N₄Sc₄Ti (I4/m) by OFR2 → density of states within about 0.2 eV of the Fermi level 0.411 states/eV per atom
Al₂In₃Ti₃ (P6̄2m), (101̄0) slab, 6.4 Å thick film by DFT-PBEsol → density of states within about 0.2 eV of the Fermi level 0.937 states/eV per atom
LuPb₂ (I4/mmm), (100) slab, 5.8 Å thick film by DFT-PBEsol → density of states within about 0.2 eV of the Fermi level 1.101 states/eV per atom
V (Im-3m), (0001) surface, 10.6 Å film by hybrid DFT (HSE06) → density of states within about 0.2 eV of the Fermi level 0.952 states/eV per atom
CuGa₃In (P2₁/m), (010) slab, 7.8 Å thick film by HSEsol → density of states within about 0.2 eV of the Fermi level 0.318 states/eV per atom
Hf₅Se₄ (I4/m), (110) slab, 14.6 Å thick film by DFT-PBEsol → density of states within about 0.2 eV of the Fermi level 0.500 states/eV per atom
AgBaGe₂Mg (I4̄m2), (100) slab, 6.8 Å thick film by HISS+SOC → density of states within about 0.2 eV of the Fermi level 0.384 states/eV per atom
C₂In₂TaTi₃ (P3m1), (112̄0) slab, 7.8 Å thick film by hybrid DFT (HSE06) → density of states within about 0.2 eV of the Fermi level 0.419 states/eV per atom
CoNi2Au3Sn6 (C2/m), (100) surface, 6.3 Å film by DFT (r2SCAN) (remark: doubtful) → density of states within about 0.2 eV of the Fermi level 0.743 states/eV per atom
In₄Ni₃ (C2/m), (110) slab, 3.9 Å thick film by hybrid DFT (HSE06) (remark: doubtful) → density of states within about 0.2 eV of the Fermi level 0.399 states/eV per atom
MgTi2Nb (P4/mmm), (110) surface, 9.3 Å film by hybrid DFT (HSE06) → density of states within about 0.2 eV of the Fermi level 0.956 states/eV per atom
Bi₃La (I4/mmm), (100) slab, 11.8 Å thick film by LDA (VWN) → density of states within about 0.2 eV of the Fermi level 0.628 states/eV per atom
EuFe₂Si₂ (I4/mmm), (101) slab, 10.9 Å thick film by hybrid DFT (HSE06) → density of states within about 0.2 eV of the Fermi level 0.302 states/eV per atom, spin polarisation near the Fermi level 32.35 %, largest spin moment on one atom 6.796 μB
Ag₃Pt₂ (I4/mmm), (101) slab, 5.5 Å thick film by DFT (r2SCAN) (remark: doubtful) → density of states within about 0.2 eV of the Fermi level 0.612 states/eV per atom
MgAgBi, (110) film, about 12 Å thick by hybrid DFT (HSE06) → density of states within about 0.2 eV of the Fermi level 0.146 states/eV per atom
Y3Ni2Si2 (Immm) by vdW-DF3-opt2 → density of states within about 0.2 eV of the Fermi level 0.782 states/eV per atom